Compound & Space group & System & Method & Remark & Result \\
\hline
MgNi6Ge6 & P6/mmm & r2SCAN structure & r2SCAN + spin-orbit coupling + Boltzmann transport with a constant mean free path & the same calculation in r2SCAN missed its lab check; so anisotropic that a polycrystal's value can lie far from the mean & low-field ordinary Hall constant at 295 K for a field applied along the a direction (positive if hole-like) -1.67 ×10⁻¹⁰ m³/C; weak-field ordinary Hall constant at 295 K for a c-axis field (positive if hole-like) -4.66 ×10⁻¹⁰ m³/C; direction-averaged initial slope dρ_H/dB of the ordinary Hall resistivity at 295 K (negative if electron-like) -2.67 ×10⁻¹⁰ m³/C \\
monoclinic hafnium(IV) oxide & - & In substituting for Hf (In_Hf), charge +1, spin 1, about C1 symmetry, nucleus: O with 2 Hf at 2.14 to 2.29 Å and 1 In at 2.21 Å, with the most spin & HSE06 & a lower, rearranged state exists & ¹⁷O A_iso -23.6 MHz; ¹⁷O anisotropic hfi parameter (A∥ − a)/2 -61.1 MHz; ¹⁷O quadrupolar coupling constant C_Q -13.9 MHz; EFG asymmetry parameter η 0.17; Voronoi atomic spin population ρ 0.839 electrons; spin-up minus spin-down s occupation in the atom's PAW sphere 0.012 electrons \\
aqueous cleavage of the Si-Ge bond of Si(OSiH3)3-GeH3 (a cluster model of SiGe under its native oxide) by F⁻ & - & 3 further explicit waters, etchant at 1 mol/L, associative path & ωB97M-V/SMD//B3LYP-D4 & this method missed its lab check; the change with temperature is unreliable; rough, as its top isn't a saddle; ωB97M-V's barriers for Ge and SiGe are far above those from measured etch rates & effective activation Gibbs energy at 80 °C (maximum rise above the lowest preceding minimum, reactants included) 54.0 kJ/mol; log10 of the pseudo-first-order Eyring rate constant per bond in s⁻¹ at 80 °C and 1 mol/L etchant 4.9 \\
bare Mo(110) & - & C atom (bonded to H and 2 C, and to 2 Mo of the surface) of intact adsorbed CoCp2, coverage 0.89 per nm² & RPBE ΔSCF on r2SCAN+rVV10 geometries & its lab check passed, but had no case like this; partly dissociated, with a bond stretched by over 18% & C 1s binding energy (referenced to the Fermi level, calibrated to one measured line) 284.15 eV \\
gas-phase EI fragmentation pathway Rh(CO)(NH3) + e⁻ → [Rh(CO)]⁺ + NH3 + 2e⁻ & - & - & CCSD(T)//ωB97X-D3(BJ) & not checked against measurements & thermodynamic threshold (T = 0 K) 9.29 eV \\
amorphous InGaZnO_x (In/Ga/Zn molar ratio 1/2/1) & - & Ga atom (bonded to 4 O; 2.69 Å from the defect) at an O vacancy (charge +2; the missing O was bonded to 2 Ga and 1 Zn; nearest metals Zn at 2.1 Å, Ga at 2.7 Å, Ga at 2.9 Å, Ga at 3.3 Å and Ga at 3.3 Å) & r2SCAN & not checked against measurements; a learned potential made the glass; includes a lasting rearrangement of the glass; without the cell's charged background, about 0.2 eV higher per unit of positive charge; with the core hole its sign may differ & initial-state gallium 1s core-electron binding energy minus its mean value in the film without defects -0.06 eV; initial-state Ga 1s core-level shift (CLS) from the same atom's binding energy in the pristine structure -0.35 eV \\
Cl_i in a-In-Ga-O (In:Ga = 2:1) & - & at a site where it rests at charge -1 as a chloride ion, with Cl bonded to Ga at 2.57 Å, In at 2.77 Å, In at 2.95 Å, Fermi level at the conduction band minimum, against ½Cl2 & HSE06 & a learned potential made the glass; not checked against measurements; one site in one model; includes a lasting rearrangement of the glass & defect formation energy, q = -1 -0.54 eV \\
pair of neutral Mg and Nb atoms in vacuum & - & lowest electronic state found, the interaction energy over the bare nuclei's repulsion & scalar-relativistic r2SCAN & not checked against measurements & φ(r = 1.1 Å) 0.0102; φ(r = 1.2 Å) 0.00753; φ(r = 1.3 Å) 0.00549; φ(r = 1.4 Å) 0.00404; φ(r = 1.5 Å) 0.00300; φ(r = 1.6 Å) 0.00222 \\
corundum (aluminum(III) oxide) & - & Os substituting for Al (Os_Al), net spin 3 μB at charge +2 and 2 μB at charge +1 & DD-r2SCAN & such values missed their lab check & E(q = +2, R_eq of q = +1) − E(q = +2, R_eq of q = +2) 1.11 eV; S (q = +2, from the q = +1 geometry) 13; ħω_eff, charge state q = +2, along the +2/+1 configuration coordinate 80 meV; E(q = +1, R_eq of q = +2) − E(q = +1, R_eq of q = +1) 1.12 eV; S (q = +1, from the q = +2 geometry) 13; ħω_eff, charge state q = +1, along the +2/+1 configuration coordinate 80 meV \\
gas-phase dissociative ionization e⁻ + ZrCp2Cl → ZrCp2⁺ + Cl + 2 e⁻ & - & - & ωB97M-V//ωB97X-D3(BJ) & not checked against measurements & thermodynamic threshold (T = 0 K) 10.47 eV \\
a 4-atom Mn cluster on graphene & - & lowest flat-lying form & r2SCAN+rVV10 & - & closest Mn···Mn contact within the cluster 2.67 angstrom; shortest interatomic distance to C in the surface 2.51 angstrom; net atomic charge summed over the cluster, Bader method 1.35 e; cluster net spin magnetic moment from Hirshfeld analysis 0.0 μ_B; adhesion energy relative to the free cluster frozen in its supported geometry (positive = bound) 1.29 eV \\
gaseous MnH2 & - & name: manganese dihydride & PBE0-D3(BJ)//ωB97X-D3(BJ) & not checked against measurements & VIE 9.59 eV; adiabatic ionization energy (AIE) including structural rearrangement of the cation 8.31 eV; VEA 0.39 eV; electron affinity (adiabatic) 0.40 eV; VDE (anion) 0.39 eV \\
bare W(110) versus amorphous HfO2 with 6.7 OH per nm² & - & initial uptake of tetrakis(dimethylamido)hafnium after the inhibitor (dimethylamino)trimethylsilane (100 Pa; a full layer wherever it stays), precursor at 10 Pa & transition-state theory on r2SCAN+rVV10 (no better than guessing on published processes) & this method missed its lab check on sticking probabilities; first steps on ideal surfaces, not a film's selectivity; one patch of a glass that a learned potential made; the limits are for a further step that takes 1 s or no time; this approach missed its lab check on selectivity; uptake on HfO2 is rough; uptake on W(110) may be too high & lower limit of log_10[R_uptake(W(110))/R_uptake(HfO2)] at 150 °C -6.8; lower limit of log_10[R_uptake(W(110))/R_uptake(HfO2)] at 250 °C -5.4; log10(uptake rate on W(110) / uptake rate on HfO2) at 150 °C, upper limit 6.1; log10(uptake rate on W(110) / uptake rate on HfO2) at 250 °C, upper limit 5.2 \\
the reaction CH2CHCHC* → CHCHCHC* + H* on Si-terminated Mo3Si(110) & - & - & rev-vdW-DF2 & - & length of the breaking C-H bond in the transition state 1.69 angstrom; magnitude of the imaginary frequency at the transition state in the rigid-slab approximation 825 1/cm; Bader charge on the adsorbate in the transition state (net) -2.22 e; zero-point energy correction to the forward activation energy -0.14 eV \\
the reaction Ir(MeCp)(cod)* + O* → Ir(cod)* + cyclo[C(CH3)(O)CHCHCHCH]* on Ir(211) precovered with 7.7 O per nm² & - & 1.82 nm² cell, cod: 1,5-cyclooctadiene & harmonic transition-state theory on optB88-vdW//rev-vdW-DF2 & the same calculation in rev-vdW-DF2 missed its lab check on clean surfaces' barriers; an adsorbed state may be short-lived; the path may rise further; the barrier may be too low, as DFT didn't follow the whole path; only an estimate, as no saddle converged; may be too fast, as any rise to the separated fragments isn't counted & log10 of the forward rate constant in site⁻¹ s⁻¹ at 200 °C and unit coverages -14.6; log10 of the forward rate constant in site⁻¹ s⁻¹ at 300 °C and unit coverages -10.2; log10 of the forward rate constant in site⁻¹ s⁻¹ at 400 °C and unit coverages -7.2 \\
amorphous SiO2 with 4.1 OH per nm² & - & reaction [C5H9O2]* + Ru(tmm)(CO)3 → [C5H9O2]Ru(tmm)(CO)2* + CO (Ru(tmm)(CO)3 = tricarbonyl(trimethylenemethane)ruthenium) at a full inhibitor layer of pivalic acid (bound by tBuCOOH + OH* → C5H9O2* + H2O; 2.8 per nm²), less one molecule per cell,, 1.45 nm² cell, gas at 10 Pa & transition-state theory on ωB97M-V//r2SCAN+rVV10 & not checked against measurements; an unconfirmed saddle; one patch of a glass that a learned potential made; the slab has a lower form; with estimated vibrations & activation energy for reaction out of the adsorbed state from the Arrhenius equation at 250 °C 1.60 eV; log10 of the rate constant from the adsorbed state in s⁻¹ at 250 °C -2.5; log10 of the back-reaction rate constant in s⁻¹ at 250 °C 10.1; log10 of the reaction probability per impingement at T = 250 °C -13.9 \\
reaction SiN* → N* + Si* on Si-terminated MnP-type RhSi(011) (axes b < a < c) & - & - & rev-vdW-DF2 & this method missed its lab check & reaction barrier measured from the adsorbed reactant 1.26 eV \\
interstitial H at the asymmetric 70° grain boundary (10 -6 -4 1)/(8 -6 -2 -9) in hcp Ru & - & site ranked 102 of 112 from the most stable by a learned potential, 0.99 solute atoms per nm² & RPBE & not checked against measurements & binding energy relative to the solute's most stable bulk Ru site, negative when bound 0.38 eV \\
TaBr2_ad + H_ad → TaBr_ad + HBr_ad on TaN(10-11) (ε phase, N-terminated) & - & - & r2SCAN+rVV10//rev-vdW-DF2 & this method puts whole depositions too far uphill & ΔE_rxn (species adsorbed separately) 2.54 eV \\
a-In2O3 & - & O atom (bonded to 3 In at 2.03 to 2.07 Å) (the lower in coupling of 2 such), defect-free, quenched sample 2 & r2SCAN & such values missed their lab check; a learned potential made the glass & C_Q (e²qQ/h) of ¹⁷O 4.73 MHz; EFG asymmetry parameter η 0.84 \\
reaction Al(EtCp)(CH3)* → Al(EtCp)* + CH3* on Al/Ir-terminated IrAl(110) & - & - & RPBE//rev-vdW-DF2 & this method puts whole depositions too far uphill & ΔE_rxn (species adsorbed separately) -0.18 eV \\
the aqueous equilibrium [Ga(NH2OH)(H2O)5]³⁺ ⇌ [Ga(NH2OH)(OH)(H2O)4]²⁺ + H⁺ & - & ligand, in any protonation state: hydroxylamine & r2SCAN-D4/SMD//B3LYP-D4 with no outer waters and a literature proton hydration energy & the same calculation in ωB97M-V/SMD missed its lab check; the method's mean absolute error on like measurements is 4.0 log units & acid dissociation constant (pKa) at 25 °C -3.5 \\
excess In atom in non-crystalline SiO2 & - & charge +3, Fermi level at mid-gap, mean over cells' lowest sites & r2SCAN & not checked against measurements; a learned potential made the glass & heat of solution relative to bulk In 6.62 eV; insertion energy relative to an isolated In atom 4.23 eV \\
H-covered Si(110) with one adatom bound to each topmost Si & - & etch step (*Si)(*SiH)2SiH + HBr(g) → (*SiH)2SiHBr + *SiH (HBr breaking the Si-Si back bond), 1.25 nm² cell & HSE06-D3(BJ)//r2SCAN+rVV10 with a CCSD(T) cluster correction & not checked against measurements & energy of adsorption before reaction (negative = favourable) -0.15 eV; reaction energy from separated reactants to product -0.42 eV \\